clean β-Ga2O3(010) slab, ordered monolayer of the thiol C10H5F17S (R-SH → RS* + H*, R = 1H,1H,2H,2H-perfluorodecyl, H* on a surface anion); r²SCAN+rVV10 on rev-vdW-DF2 geometries (remark: not checked against measurements; the uncoated surface has a lower, rebuilt form; a small difference, which magnifies errors); ΔE_rxn per additional molecule for a coverage change from 1.46 to 2.91 nm⁻² (exothermic if negative): -2.8 eV
bare (10-10)-oriented AlN surface, ordered monolayer of the amine C8H19N (R-NH2 → RNH2*, R = octyl); r²SCAN+rVV10 on rev-vdW-DF2 geometries (remark: not checked against measurements; a small difference, which magnifies errors; at one density or more, protons moved, so the layer isn't quite the equation's product); ΔE_rxn per additional molecule for a coverage change from 2.59 to 3.24 nm⁻² (exothermic if negative): -3.3 eV; ΔE_rxn per additional molecule for a coverage change from 3.24 to 4.32 nm⁻² (exothermic if negative): -3.0 eV